First-principles data

We ran r2SCAN+U on Bi3Mn2O7 [No. 8] and found that its net moment is 0.00 μB/atom.
When BaNpVO6 [P312] is calculated with r2SCAN+U, the net moment is 0.22 μB/atom.
When CaLaSn [P4/nmm] is calculated with r2SCAN meta-GGA, the net moment is 0.34 μB/atom.
When AgV2Te4 [I41/amd] is calculated with r2SCAN+rVV10, the net moment is 0.52 μB/atom.
We ran r2SCAN meta-GGA on La4Mg3Fe2 [No. 10] and found that its net moment is 0.00 μB/atom.
We ran r2SCAN+rVV10 on La2EuGe2S8 [No. 9] and found that its net moment is 0.54 μB/atom.
We ran r2SCAN+U on SrMo3(BO3)4 [P1] and found that its net moment is 0.00 μB/atom.
We ran r2SCAN meta-GGA on MnPd2Au9 [No. 123] and found that its net moment is 0.39 μB/atom.